* CuLa₂Si₂Zn (space group P-6m2), neutral vacancy on the Si sublattice (next to 3 Zn), vs. pure elements, 24 atoms/cell: TM (remark: doubtful: it includes the strain energy of another functional's geometry) E_form 2.67 eV
* RbNaPtAs2 (space group C2/c), neutral Li interstitial, 30-atom cell, from the pure elements: DFT (PBEsol) E_form 0.50 eV
* SnSi5C3Ge3 (space group Pmm2), neutral C vacancy (site 3 of 3), 48-atom cell, from the pure elements: DFT (LDA) (remark: doubtful: it includes the strain energy of another functional's geometry) E_form 0.64 eV
* Se₆TeZn₇ (space group Imm2), neutral vacancy on the Zn sublattice (site 4 of 4), vs. pure elements, 28 atoms/cell: r²SCAN+rVV10 E_form 3.57 eV
* CuGe (space group P6₃/mmc), neutral antisite Cu on the Ge sublattice, germanium-rich, 32 atoms/cell: PET-OMat-S (machine-learned potential) E_form 0.42 eV
* MoPtSe₆V, neutral vacancy on the Se sublattice (next to 2 Mo and 1 Pt) in a sheet, vs. pure elements, 27 atoms/cell: hybrid DFT (HSE06) (remark: doubtful: it includes the strain energy of another functional's geometry) E_form 1.40 eV
* CHf₃N₆Zr₄ (space group P1), neutral vacancy on the Zr sublattice (site 2 of 4), vs. pure elements, 28 atoms/cell: DFT (PBEsol) E_form 4.46 eV
* Br₂PdSe₆ (space group P-1), neutral vacancy on the Se sublattice (site 3 of 3), vs. pure elements, 27 atoms/cell: mBEEF (remark: doubtful: it includes the strain energy of another functional's geometry) E_form 0.46 eV